Calculated properties

the gas-phase reaction YCp2(OEt) → YCp2 + OEt by a collision-limit estimate on PBE0-D3(BJ) (remark: not checked against measurements) -> log10 of an upper bound on the high-pressure rate constant in s⁻¹ (200 °C) -30.9, log10 of an upper bound on the high-pressure rate constant in s⁻¹ (300 °C) -22.1, log10 of an upper bound on the high-pressure rate constant in s⁻¹ (400 °C) -15.8
gas-phase reaction Zn(OEt)2 → Zn(OEt) + OEt by a collision-limit estimate on CCSD(T)//PBE0-D3(BJ) (remark: not checked against measurements) -> log10 of an upper bound on the high-pressure rate constant in s⁻¹ (200 °C) -20.6, log10 of an upper bound on the high-pressure rate constant in s⁻¹ (300 °C) -13.4, log10 of an upper bound on the high-pressure rate constant in s⁻¹ (400 °C) -8.4
gas-phase reaction Hf(NMe2)3(NEtMe) → Hf(NMe2)3 + NEtMe by a collision-limit estimate on PBE0-D3(BJ) (remark: not checked against measurements) -> log10 of an upper bound on the high-pressure rate constant in s⁻¹ (200 °C) -21.4, log10 of an upper bound on the high-pressure rate constant in s⁻¹ (300 °C) -14.2, log10 of an upper bound on the high-pressure rate constant in s⁻¹ (400 °C) -9.1
gas-phase reaction [Ge(NMe2)2]2 → 2 Ge(NMe2)2 by a collision-limit estimate on ωB97M(2)//PBE0-D3(BJ) (remark: not checked against measurements) -> log10 of an upper bound on the high-pressure rate constant in s⁻¹ (200 °C) 10.5, log10 of an upper bound on the high-pressure rate constant in s⁻¹ (300 °C) 12.1
gas-phase reaction LaCp3(NHMe2) → LaCp3 + HNMe2 by a collision-limit estimate on ωB97M(2)//PBE0-D3(BJ) (remark: not checked against measurements) -> log10 of an upper bound on the high-pressure rate constant in s⁻¹ (200 °C) 8.9, log10 of an upper bound on the high-pressure rate constant in s⁻¹ (300 °C) 10.5, log10 of an upper bound on the high-pressure rate constant in s⁻¹ (400 °C) 11.6
gas-phase reaction SiH2(C2H4) → SiH2 + C2H4 by a collision-limit estimate on CCSD(T)//PBE0-D3(BJ) (remark: not checked against measurements) -> log10 of an upper bound on the high-pressure rate constant in s⁻¹ (200 °C) -2.0, log10 of an upper bound on the high-pressure rate constant in s⁻¹ (300 °C) 1.5, log10 of an upper bound on the high-pressure rate constant in s⁻¹ (400 °C) 3.9
gas-phase reaction Ru(C6H6)(C4H6) → Ru(C6H6) + butadiene, C4H6: butadiene by a collision-limit estimate on ωB97M(2)//PBE0-D3(BJ) (remark: not checked against measurements; far from the other functionals) -> log10 of an upper bound on the high-pressure rate constant in s⁻¹ (200 °C) -23.2, log10 of an upper bound on the high-pressure rate constant in s⁻¹ (300 °C) -15.6, log10 of an upper bound on the high-pressure rate constant in s⁻¹ (400 °C) -10.4
gas-phase reaction GeCl2(PMe3) → GeCl2 + PMe3 by a collision-limit estimate on ωB97M(2)//PBE0-D3(BJ) (remark: not checked against measurements) -> log10 of an upper bound on the high-pressure rate constant in s⁻¹ (200 °C) 6.5, log10 of an upper bound on the high-pressure rate constant in s⁻¹ (300 °C) 8.5, log10 of an upper bound on the high-pressure rate constant in s⁻¹ (400 °C) 9.9